Crystal; Symmetry; Theory; Remark; Result
tetragonal Zn₂Pd₉W; P4/mmm, tetragonal; PET-MAD-S 1.6 (machine-learned potential); -; "elastic constant C44 85.90 GPa; Poisson's ratio (Hill average) 0.312"
Rb2MgI4; I4/mmm; HSE06 hybrid DFT; -; "elastic constant C44 3.35 GPa; Poisson's ratio (Hill average) 0.310; longitudinal speed of sound in a polycrystal 2.311 km/s; transverse speed of sound in a polycrystal 1.214 km/s; elastic Debye temperature 114.1 K"
tetragonal RhCaAsF; P4/nmm, tetragonal; PET-MAD-S 1.6 (machine-learned potential); -; "elastic constant C44 39.71 GPa; Poisson's ratio (Hill average) 0.275; longitudinal speed of sound in a polycrystal 4.751 km/s; transverse speed of sound in a polycrystal 2.649 km/s; elastic Debye temperature 344.7 K"
trigonal Ge₃SSe₅; P31m, trigonal; r²SCAN+D3(BJ); -; "elastic constant C44 9.32 GPa; Poisson's ratio (Hill average) 0.249"
tetragonal ordered KNaSe₀.₅Te₀.₅; P4mm, tetragonal; r2SCAN meta-GGA; -; "elastic constant C44 10.69 GPa; Poisson's ratio (Hill average) 0.264; longitudinal speed of sound in a polycrystal 3.523 km/s; transverse speed of sound in a polycrystal 1.995 km/s; elastic Debye temperature 208.6 K"
hexagonal InAg₂Au₃; P6̄m2, hexagonal; SevenNet-l3i5 (machine-learned potential); -; "elastic constant C44 8.83 GPa; Poisson's ratio (Hill average) 0.458; longitudinal speed of sound in a polycrystal 2.783 km/s; transverse speed of sound in a polycrystal 0.775 km/s; elastic Debye temperature 98.67 K"
BaSr3Sb2O; I4mm; HSE06 hybrid DFT; -; "elastic constant C44 23.08 GPa; Poisson's ratio (Hill average) 0.223; longitudinal speed of sound in a polycrystal 3.889 km/s; transverse speed of sound in a polycrystal 2.321 km/s; elastic Debye temperature 240.9 K"
Rb2KCu3As2; R-3m; HSE06 hybrid DFT; -; "elastic constant C44 10.71 GPa; Poisson's ratio (Hill average) 0.350; longitudinal speed of sound in a polycrystal 2.876 km/s; transverse speed of sound in a polycrystal 1.381 km/s; elastic Debye temperature 153.6 K"
trigonal ordered In₀.₆₂₅Ga₀.₃₇₅Se₀.₇₅S₀.₂₅; P3m1, trigonal; PET-OMat-S+D3(BJ) (machine-learned potential); -; "elastic constant C44 8.47 GPa; Poisson's ratio (Hill average) 0.278"
trigonal K₂RbI₃; P3̄m1, trigonal; PET-MAD-S 1.6 (machine-learned potential); -; "elastic constant C44 10.40 GPa; Poisson's ratio (Hill average) 0.250; longitudinal speed of sound in a polycrystal 2.494 km/s; transverse speed of sound in a polycrystal 1.439 km/s; elastic Debye temperature 132.5 K"
tetragonal Al₄AuSc₅; P4/mmm, tetragonal; DFT (PBEsol); -; "elastic constant C44 80.29 GPa; Poisson's ratio (Hill average) 0.300; longitudinal speed of sound in a polycrystal 5.473 km/s; transverse speed of sound in a polycrystal 2.925 km/s; elastic Debye temperature 365.7 K"
hexagonal PdBaP; P6₃/mmc, hexagonal; MACE-MPA-0 (machine-learned potential); -; "elastic constant C44 24.78 GPa; Poisson's ratio (Hill average) 0.320; longitudinal speed of sound in a polycrystal 4.083 km/s; transverse speed of sound in a polycrystal 2.102 km/s; elastic Debye temperature 241.2 K"
tetragonal CuAg; P4/mmm, tetragonal; SevenNet-l3i5 (machine-learned potential); -; "elastic constant C44 43.27 GPa; Poisson's ratio (Hill average) 0.385; longitudinal speed of sound in a polycrystal 3.861 km/s; transverse speed of sound in a polycrystal 1.668 km/s; elastic Debye temperature 227.8 K"
Ga2CrAlO6; R3; DFT (PBEsol); -; "elastic constant C44 109.5 GPa; highest zone-centre vibration of the computed cell 685.5 cm⁻¹; largest spin moment on one atom 2.783 μB; magnetocrystalline anisotropy (positive for an easy axis) 0.001 meV/atom; magnetocrystalline anisotropy per volume (positive for an easy axis) 0.022 MJ/m³; orbital moment of the most magnetic element -0.032 μB"
ScRu2Ga2; P4/mbm; MACE-MPA-0 (machine-learned potential); doubtful: the cell is unstable against strain in DFT; "elastic constant C44 86.97 GPa; Poisson's ratio (Hill average) 0.322; longitudinal speed of sound in a polycrystal 5.542 km/s; transverse speed of sound in a polycrystal 2.837 km/s; elastic Debye temperature 379.8 K"
tetragonal Zn₄Sc₅La; P4/mmm, tetragonal; MACE-MPA-0 (machine-learned potential); -; "elastic constant C44 46.03 GPa; Poisson's ratio (Hill average) 0.216; longitudinal speed of sound in a polycrystal 4.297 km/s; transverse speed of sound in a polycrystal 2.586 km/s; elastic Debye temperature 307.6 K"
trigonal NaKPH; P3m1, trigonal; DFT (PBEsol); -; "elastic constant C44 4.87 GPa; Poisson's ratio (Hill average) 0.280; longitudinal speed of sound in a polycrystal 4.231 km/s; transverse speed of sound in a polycrystal 2.337 km/s; elastic Debye temperature 275.3 K"
rhombohedral AlCu₃Ni; R3m, rhombohedral; SevenNet-l3i5 (machine-learned potential); -; "elastic constant C44 44.86 GPa; Poisson's ratio (Hill average) 0.364; longitudinal speed of sound in a polycrystal 5.586 km/s; transverse speed of sound in a polycrystal 2.586 km/s; elastic Debye temperature 374.8 K"
trigonal InBaTeO₆; P312, trigonal; MACE-MPA-0 (machine-learned potential); -; "elastic constant C44 17.51 GPa; Poisson's ratio (Hill average) 0.353; longitudinal speed of sound in a polycrystal 4.249 km/s; transverse speed of sound in a polycrystal 2.027 km/s; elastic Debye temperature 262.2 K"
hexagonal FeHf₆As₂; P6̄2m, hexagonal; PET-OMat-S (machine-learned potential); -; "elastic constant C44 82.36 GPa; highest zone-centre vibration of the computed cell 217.2 cm⁻¹; Poisson's ratio (Hill average) 0.295; longitudinal speed of sound in a polycrystal 4.144 km/s; transverse speed of sound in a polycrystal 2.235 km/s; elastic Debye temperature 279.3 K"
tetragonal In₂PtRhBa; P4/nmm, tetragonal; PET-OMat-S (machine-learned potential); -; "elastic constant C44 15.16 GPa; Poisson's ratio (Hill average) 0.378; longitudinal speed of sound in a polycrystal 3.250 km/s; transverse speed of sound in a polycrystal 1.440 km/s; elastic Debye temperature 165.9 K"
SrCa2Au; P4mm; PET-MAD-S 1.6 (machine-learned potential); -; "elastic constant C44 15.66 GPa; Poisson's ratio (Hill average) 0.257; longitudinal speed of sound in a polycrystal 3.292 km/s; transverse speed of sound in a polycrystal 1.883 km/s; elastic Debye temperature 190.6 K"
tetragonal Al₄CuCoRu₂; P4mm, tetragonal; PET-OMat-S (machine-learned potential); -; "elastic constant C44 102.8 GPa; Poisson's ratio (Hill average) 0.269; longitudinal speed of sound in a polycrystal 6.363 km/s; transverse speed of sound in a polycrystal 3.578 km/s; elastic Debye temperature 503.1 K"
trigonal Al₂AgAu₂Ca; P3̄m1, trigonal; MACE-MPA-0 (machine-learned potential); -; "elastic constant C44 26.89 GPa; Poisson's ratio (Hill average) 0.295; longitudinal speed of sound in a polycrystal 3.580 km/s; transverse speed of sound in a polycrystal 1.930 km/s; elastic Debye temperature 236.5 K"